Simulation summary

| compound | symmetry | system | method | remark | result |
|---|---|---|---|---|---|
| cubic Rb2LiLuCl6 | Fm-3m | neutral lutetium vacancy defect, 40 atoms per supercell | HSE06 hybrid DFT | - | theoretical largest energy gap near the Fermi level 3.252 eV; theoretical gap between the highest occupied and lowest unoccupied levels 0.238 eV; total spin magnetic moment of the cell 1 μB; maximum spin magnetic moment on a single atom 0.261 μB |
| tetragonal NbAu | P4/mmm | (110) surface, film thickness 8.0 Å | DFT (PBEsol) | - | E_vac − EF 4.4 eV |
| tetragonal Mn2CoNi | I-4m2 | zinc-for-manganese substitution (site 1 of 2), 1 out of 16 | r2SCAN meta-GGA | doubtful: it relaxed to a cell whose proportions differ from the given one's by over 8% | N(E) within ~0.4 eV of EF 0.717 states/eV per atom; spin polarization near the Fermi level -48.07 %; total spin magnetic moment of the cell 74.35 μB; maximum spin magnetic moment on a single atom 3.727 μB |
| hexagonal CoWP2 | P6_3/mmc | - | N12 | - | volume per atom 13 Å3/atom |
| CaIn2PbBr6 | R3 | - | r2SCAN meta-GGA | - | compression modulus 19 GPa |
| tetragonal SrRuPF | P4/nmm | (100) surface, film thickness 6.0 Å | r2SCAN meta-GGA | - | E_vac − EF 3.5 eV |
| Ir2CoGe4 | - | (110) film, about 10 Å thick (on the ordered crystal's own axes) | r2SCAN meta-GGA | - | N(E) within ~0.2 eV of EF 0.582 states/eV per atom |
| monoclinic Ge7SSe2Te4 | Cm | - | RS-DDH+SOC | - | theoretical largest energy gap near the Fermi level 0.363 eV; theoretical gap between the highest occupied and lowest unoccupied levels 0.363 eV |
| D022 niobium trialuminide | - | indium-for-aluminum substitution (site 2 of 2), doped with 6.67% indium | r2SCAN meta-GGA | - | cell length a 3.855 Å; lattice parameter c 8.658 Å; average distance from the dopant site to its 12 nearest neighbors 2.887 Å; relative change in volume per atom 2.031 % |
| monoclinic SnGe2Te3 | P2_1/m | - | MACE-MPA-0 (machine-learned potential) | - | volume per atom 32 Å3/atom |
| orthorhombic Rb2SnTe5 | Fmmm | iodine-for-tellurium substitution (6-fold site), 1 out of 20 | r2SCAN meta-GGA | doubtful: the k-mesh, or the interpolation on it, may be too coarse | cell length a 12.24 Å; lattice constant b 12.74 Å |
| rhombohedral CoCu5Sn6 | R-3 | - | PET-OMat-S (machine-learned potential) | without LO-TO splitting | top zone-centre optical mode 222 cm⁻¹ |